Simulation summary

Au7ZnAl2 (space group I4/mmm) by DFT (r2SCAN) -> Au 5d projected DOS at the Fermi level (states/eV per Au atom) 0.084, Zn 3d projected DOS at the Fermi level (states/eV per Zn atom) 0.004, Al 3p projected DOS at the Fermi level (states/eV per Al atom) 0.42